{"compound": "TaLi3Se4", "space_group": "I-42m, tetragonal", "method": "HSE06", "energy of formation [eV per atom]": -1.13}
{"compound": "HfMgSi2O7", "space_group": "C2, monoclinic", "method": "SevenNet-0 (machine-learned potential)", "remark": "without LO-TO splitting", "top optical phonon [cm⁻¹]": 1101}
{"compound": "CoRhIrV", "space_group": "Pmmm, orthorhombic", "method": "r2SCAN+rVV10", "energy of formation [eV per atom]": -0.32}
{"compound": "ZnAu3Sc4", "space_group": "P4/mmm, tetragonal", "method": "BEEF-vdW", "elastic constant C33 [GPa]": 122.2, "elastic constant C44 [GPa]": 50.60, "Poisson's ratio (Hill average)": 0.312, "longitudinal speed of sound in a polycrystal [km/s]": 3.978, "transverse speed of sound in a polycrystal [km/s]": 2.078, "elastic Debye temperature [K]": 255.9}
{"compound": "Cu2GeS3", "space_group": "Cm", "system": "Cm order", "method": "r2SCAN", "volume [Å³ per atom]": 18.5}
{"compound": "In5C3N", "space_group": "P6_3mc, hexagonal", "system": "under biaxial strain of +0.75% in the (10-10) plane", "method": "PBEsol", "volume [Å³ per atom]": 16.7}
{"compound": "BeHg2SeTe2", "space_group": "P3m1, trigonal", "method": "r2SCAN", "density [g/cm³]": 7.029, "mean distance to the nearest neighbour [Å]": 2.587, "lattice constant a [Å]": 4.329, "lattice constant c [Å]": 10.84, "mean distance from the Be site to its 4 nearest neighbours [Å]": 2.520}
{"compound": "Pb6S2SeTe3", "space_group": "Pmmm", "system": "+0.75% biaxial strain in the (001) plane", "method": "HSE06", "longest distance from Pb to its first shell of neighbours [Å]": 3.219, "strain normal to the (001) plane [%]": -0.496}
{"compound": "Sc3Te4", "space_group": "I-43d, cubic", "system": "in the Np3Te4 lattice", "method": "HSE06", "density of states within about 0.4 eV of the Fermi level [states/eV per atom]": 0.711}
{"compound": "CuFr2Cl5", "space_group": "P4/mmm, tetragonal", "method": "MS0", "remark": "doubtful: the k-mesh, or the interpolation on it, may be too coarse", "net moment [μB per atom]": 0.16}
{"compound": "Mn2PbF6", "space_group": "P-31m, trigonal", "system": "spins antiparallel between neighbouring (11-20) planes", "method": "HSE06", "remark": "doubtful: it includes the strain energy of another functional's geometry", "energy relative to the ferromagnetic start [meV per Mn atom]": -0.16}
{"compound": "HgPb4O5", "space_group": "I4/m, tetragonal", "method": "PBEsol", "density [g/cm³]": 10.83, "lattice constant a [Å]": 8.233, "lattice constant c [Å]": 5.021, "mean distance from the Pb site to its 6 nearest neighbours [Å]": 2.629}
{"compound": "Cs4F3Br", "space_group": "Pmmm, orthorhombic", "method": "SOGGA11", "energy of formation [eV per atom]": -2.22}
{"compound": "C8H5ClN4", "space_group": "P-1, triclinic", "method": "HSE06+D3(BJ)", "computed smallest direct gap [eV]": 4.074, "hole mass (harmonic mean over directions) [m_e]": 1.940}
{"compound": "GaIn3N3Sb", "space_group": "P3m1, trigonal", "method": "HSE06", "remark": "doubtful: it includes the strain energy of another functional's geometry", "energy of formation [eV per atom]": 0.02}
{"compound": "ScC2", "space_group": "C2/m, monoclinic", "method": "r2SCAN", "density of states within about 0.2 eV of the Fermi level [states/eV per atom]": 0.090, "shear modulus (Hill average) [GPa]": 67.93, "Young's modulus (Hill average) [GPa]": 173.1, "Poisson's ratio (Hill average)": 0.274, "longitudinal speed of sound in a polycrystal [km/s]": 7.978, "transverse speed of sound in a polycrystal [km/s]": 4.451}
{"compound": "W5Ta2Cu", "space_group": "Pm, monoclinic", "method": "r2SCAN+SOC", "computed band gap [eV]": 0.00}
{"compound": "gamma-Nb4N3", "space_group": "I4/mmm", "system": "+0.75% uniaxial strain along [110]", "method": "PBEsol+DMFT", "largest lasting moment of a d shell in the paramagnet [μB]": 0.067, "largest instantaneous moment of a d shell [μB]": 1.629, "mass enhancement of the quasiparticles": 1.099}
{"compound": "AuCu3Te2", "space_group": "I4_132, cubic", "method": "SevenNet-0 (machine-learned potential)", "energy of formation [eV per atom]": 0.03}
{"compound": "MoWSSe3", "space_group": "P2_1/m, monoclinic", "system": "under 0.5 GPa", "method": "rev-vdW-DF2", "remark": "doubtful", "mean electron mass [electron masses]": 0.79}
{"compound": "CoSr2O3Cl", "space_group": "P4/nmm, tetragonal", "system": "spins antiparallel between neighbouring (100) planes", "method": "r2SCAN", "remark": "doubtful: the run may have ended in a false, metastable or unconverged electronic or spin state", "density [g/cm³]": 4.873, "mean distance to the nearest neighbour [Å]": 2.247}
{"compound": "Ni4Nb", "space_group": "I4/m, tetragonal", "method": "LDA", "volume [Å³ per atom]": 11.3}
{"compound": "Bi4SnS7", "space_group": "Cm, monoclinic", "method": "r2SCAN+rVV10", "mean electron mass [electron masses]": 0.28}
{"compound": "B2 plutonium monosulfide", "method": "PBEsol+SOC", "density of states within about 0.2 eV of the Fermi level [states/eV per atom]": 1.696, "largest spin moment on one atom [μB]": 5.173, "largest orbital moment on one atom, in size [μB]": 2.107}